Simulation summary

formula; case; functional; remark; uptake rate ratio, hydroxylated Si versus SiO₂ (log10), at 150 °C; uptake rate ratio, hydroxylated Si versus SiO₂ (log10), at 250 °C; uptake rate ratio, hydroxylated Si versus SiO₂ (log10), at 350 °C
(2×1)-reconstructed Si(100), half OH- and half H-terminated with one of each per dimer and every OH on the same side of the row, versus a-SiO₂ with 4.1 OH nm⁻²; initial uptake of (cyclopentadienyl)tris(dimethylamido)hafnium with no inhibitor, P_prec = 10 Pa; transition-state theory on rev-vdW-DF2//r²SCAN+rVV10 (no better than guessing on published processes); "this method missed its lab check on sticking probabilities; first steps on ideal surfaces, not a film's selectivity; one patch of a glass that a learned potential made; the slab has a lower form; this approach missed its lab check on selectivity"; 0.0; 0.0; -0.3